Computed values

We ran DFT-r2SCAN on ZnO (zinc oxide) (P63mc) (hexagonal wurtzite, hydrostatic pressure held at 4 GPa, stretched along [2-1-10], other stresses kept at their hydrostatic values, stress and strain zeroed after pressurization) and found that its σ_true (tension, ε = 1%) is 1.12 GPa, its σ_true (tension, ε = 2.5%) is 2.73 GPa, its σ_true (tension, ε = 5%) is 5.23 GPa, its σ_true (tension, ε = 7.5%) is 7.64 GPa, its σ_true (tension, ε = 10%) is 9.82 GPa and its σ_true (tension, ε = 12.5%) is 11.7 GPa.
We ran DFT-HSE06 on a pair made of Ti at the Hf position and La at the Hf position in HfSiO4 (I41/amd) (charge +1, spin 1, about C1 symmetry, nucleus: Ti with 7 O at 1.91 to 2.10 Å, part of the defect, 3.03 Å from the atom with the most spin) (remark: transition-metal guests' couplings missed their lab check) and found that its ⁴⁷Ti isotropic hyperfine coupling constant is 0.15 MHz and its dipolar hyperfine constant T for ⁴⁷Ti (A∥ = a_iso + 2T) is 0.02 MHz.
We ran r2SCAN ΔSCF on HSE06 geometries on an O atom (bonded to 2 Si at 1.61 to 1.62 Å with an angle of 116°; 4.1 Å from the defect's centre; 1.4 Å into the amorphous SiO2 from the interface) at Si on C's site (charge 0; 2.0 Å into the 4H-SiC from the interface) in a stack of 4H-SiC(11-20)/SiO2 interface structure (remark: atoms' shifts narrowly missed their lab check; one small model of the interface) and found that its ΔEB(O 1s) relative to the same atom in the defect-free system is -0.29 eV.
When the reaction Si-N + HCl → Si-Cl + H-N of one molecule with one Si-N bond in glassy Hf2Si2O5N2 (attack on Si bonded to 2 O and 2 N, at one 1.75 Å bond chosen for a low-energy TS, the leaving N linking 3 Si with angles of 110° and 120° to that bond) is calculated with transition-state theory on r2SCAN+rVV10 (remark: not checked against measurements; a learned potential made the glass; other bonds change too; the search is unsure in glasses with a metal; the attacked bond doesn't fully break; a higher saddle may lie on the way; no tunnelling or back reaction), the log₁₀ of the pseudo-first-order rate constant per bond in s⁻¹, in equilibrium with gas at 1 bar and 400 °C is -5.0 and the log₁₀ of the pseudo-first-order rate constant per bond in s⁻¹, in equilibrium with gas at 1 bar and 900 °C is -0.7.